vanadium aluminum carbide in P6_3/mmc, No. 194, C-site Ge by DFT-r2SCAN → local magnetic moment on Ge 0 μB, relaxation volume 16.1 Å3, closest Ge-V contact 2.24 Å